Simulation summary

Al5Ag2Ni [Pmm2, no. 25], biaxially strained by +2.4% in the (001) plane; EAM (force field) (remark: doubtful: it relaxed to a cell whose proportions differ from the given one's by over 8%); energy relative to the unstrained cell 8.747 meV/atom; mean in-plane stress, positive in tension 3.457 GPa